DFT results

| formula | symmetry | method | result |
|---|---|---|---|
| Ca2AuAs | Amm2, orthorhombic | HSE06 | calculated band gap with spin-orbit coupling 0.00 eV |
| TlHg2UBr6 | Fm-3m, cubic | r2SCAN+U | sizes of spin moments (with spin-orbit coupling, U) 1.16 μB |
| NbSnBi | Fddd, orthorhombic | r²SCAN | states at the Fermi level 0.39 per eV per atom |
| BaLa2F8 | C2/m, monoclinic | r²SCAN | mean Bader basin volume (Ba) 23.8 Å³; mean Bader basin volume (La) 17.6 Å³; mean Bader basin volume (F) 14.6 Å³ |
| C17H14N4OS | P-1, triclinic | r2SCAN+rVV10 shifted to the HSE06 gap | refractive index at 589 nm (at 32° from a) 1.69; refractive index at 589 nm (at 48° from c) 1.96; refractive index at 589 nm (at 42° from c) 2.26 |
| AgGa4Te7 | Pmn21, orthorhombic | r2SCAN+rVV10 | electrons per atom (filled shells, Ag 4d) 9.9; band centre from the valence band top (filled shells, Ag 4d) -3.77 eV; electrons per atom (filled shells, Ga 4s) 1.2; band centre from the valence band top (filled shells, Ga 4s) -7.00 eV; electrons per atom (filled shells, Ga 4p) 1.9; electrons per atom (filled shells, Te 5s) 1.7 |
| VFe2Pt | P4/mmm, tetragonal | r²SCAN | states at Fermi level with spin-orbit coupling 0.63 per eV per atom; cohesive energy with spin-orbit coupling 5.06 eV/atom |
| Sc2AsO2 | I4/mmm, tetragonal | r²SCAN | shear modulus 28.2 GPa; Young's modulus 77.2 GPa; Poisson ratio 0.37; density 4.31 g/cm³; hydrostatic bulk modulus 96.1 GPa; universal anisotropy index 11 |